oxygen interstitial in melt-quenched amorphous InGaZnO4 (3 K/ps), at a site where it rests at charge 0 as a peroxide ion, with O bonded to Ga at 1.89 Å, Zn at 2.01 Å, Ga at 2.27 Å, and O bonded to Ga at 1.96 Å, Zn at 2.26 Å
functional: DD-PBE0
remark: a learned potential made the glass; not checked against measurements, and a related check on crystals missed; a single hole may be bound too weakly; one site in one model
transition level below conduction band (0/-1): 1.45 eV
transition level below conduction band (-1/-2): 1.35 eV
transition level above valence band (0/-1): 2.07 eV
transition level above valence band (-1/-2): 2.18 eV